With HSE06, we obtain for the neutral point defect Va_O (1-fold site) in tetragonal perovskite PbVO₃ (cell size N_atoms = 30) a net spin moment of the cell of 8 μB and a largest spin moment on one atom of 1.779 μB.

With PBEsol, we obtain for the neutral point defect Hᵢ in cadmium titanium tin oxide Cd₂TiSnO₆ in R3 (cell size N_atoms = 40) a computed widest gap near the Fermi level of 2.068 eV and a computed gap between filled and empty levels of 0.000 eV.

Calculations on a neutral P vacancy (next to 3 Al and 1 Ga) in GaAl4P5 in Imm2 (30-atom cell) with WC (remark: doubtful: the moment doesn't fit the electron count, so bands are partly filled on this k-mesh) yield a net spin moment of the cell of 0.889 μB and a largest spin moment on one atom of 0.078 μB.

Calculations on a BeZn₂SSe₂(112̄0) slab in P3m1 (film 7.6 angstroms in thickness) with SevenNet-0 (machine-learned potential) yield a surface energy of 0.18 J/m².

With PBE, we obtain for the point defect Ti_Ca in calcium germanide CaGe₂ in P3̄m1 (1/9 substitution) a mean distance from the doped site to its 6 nearest neighbours of 2.773 Å and a change in volume per atom of -2.019 %.

With PBEsol, we obtain for the potassium sodium palladium hydride KNaPdH₄ in I4̄m2 (remark: doubtful) a hole mass (harmonic mean over directions) of 2.942 m_e.

Calculations on the point defect Zr_Ta in tantalum oxide Ta₂O₅ in Pbam (1/8 substitution) with r2SCAN yield a lattice constant a of 5.877 Å, a lattice constant b of 12.17 Å, a lattice constant c of 3.674 Å, a mean distance from the doped site to its 5 nearest neighbours of 2.034 Å and a change in volume per atom of 8.554 %.

With PBE+D3(BJ), we obtain for an atomically thin sheet of FeOCl-type ZrNBr (3L) a computed smallest direct gap of 1.819 eV.